DFT results

| Formula | Symmetry | System | Theory | Result |
|---|---|---|---|---|
| Sn6SSe2Te3 | C2/m | -1% biaxial strain in the (001) plane | GGA-PBEsol | longest center-to-vertex distance in the Se coordination polyhedron 2.972 angstrom; strain perpendicular to the (001) plane 1.142 % |
| Zn5SSe3Te | Imm2 | ε_biax = +3% in the (001) plane | GGA-PBEsol | longest center-to-vertex distance in the Se coordination polyhedron 2.472 angstrom; strain perpendicular to the (001) plane -3.715 % |
| NbW3Se8 | Pmm2 | - | PBE+D3(BJ) | longest center-to-vertex distance in the Se coordination polyhedron 2.583 angstrom |
| PbSnSSe | Pmm2 | - | GGA-PBEsol | longest center-to-vertex distance in the Se coordination polyhedron 3.016 angstrom |
| MgZn2Se3 | Imm2 | +4.5% strain applied along the [001] axis | r²SCAN | longest center-to-vertex distance in the Se coordination polyhedron 2.583 angstrom; mean transverse normal strain -1.657 % |
| ZrSnSe4 | P2/m | -3% biaxial strain in the (100) plane | PBE+D3(BJ) | longest center-to-vertex distance in the Se coordination polyhedron 2.772 angstrom; strain perpendicular to the (100) plane 3.352 % |
| Mn2Ge2Se3Te | Pm | -0.8% uniaxial strain along [100] | rev-vdW-DF2 | longest center-to-vertex distance in the Se coordination polyhedron 3.037 angstrom; mean transverse normal strain 0.187 % |
| Na2MgSe2 | Ibam | - | GGA-PBEsol | longest center-to-vertex distance in the Se coordination polyhedron 3.313 angstrom |
| CsAuSe | Cmcm | +2.4% uniaxial strain along [100] | GGA-PBE | longest center-to-vertex distance in the Se coordination polyhedron 2.452 angstrom; mean transverse normal strain -0.205 % |
| Pb6SSe3Te2 | Pm | -1.5% strain applied along the [001] axis | GGA-PBEsol | longest center-to-vertex distance in the Se coordination polyhedron 3.092 angstrom; mean transverse normal strain 0.528 % |
| Cd3S2Se | C2/m | ε_biax = -2.4% in the (001) plane | GGA-PBEsol | longest center-to-vertex distance in the Se coordination polyhedron 2.820 angstrom; strain perpendicular to the (001) plane 2.320 % |
| kieserite-type MgH2SeO5 | - | -3% strain applied along the [010] axis | GGA-PBE | longest center-to-vertex distance in the Se coordination polyhedron 1.681 angstrom; mean transverse normal strain 0.954 % |
| BaAg2TiSe4 | I222 | ε_biax = -2% in the (010) plane | GGA-PBEsol | longest center-to-vertex distance in the Se coordination polyhedron 2.517 angstrom; strain perpendicular to the (010) plane 2.633 % |
| SnSSe | C2/m | +2% uniaxial strain along [010] | PBE+D3(BJ) | longest center-to-vertex distance in the Se coordination polyhedron 2.718 angstrom; mean transverse normal strain -0.636 % |
| ZrVSe4 | Pc | ε_biax = -1.2% in the (001) plane | GGA-PBEsol | longest center-to-vertex distance in the Se coordination polyhedron 2.729 angstrom; strain perpendicular to the (001) plane 1.156 % |
| Ge8SSe7 | Cm | -1.5% strain applied along the [010] axis | rev-vdW-DF2 | longest center-to-vertex distance in the Se coordination polyhedron 2.609 angstrom; mean transverse normal strain 0.690 % |